[r²SCAN+D3] Nb4AlC3 MAX phase: a-axis lattice constant = 3.130 Å, c-axis length = 24.163 Å [expt.: a = 3.123, c = 24.109 Å (413 MAX phase)]
[DFT (LDA)] orthorhombic perovskite BaZrS3 (remark: of the electrons alone, at long wavelengths): refractive index n = 3.25, birefringence = 0.0509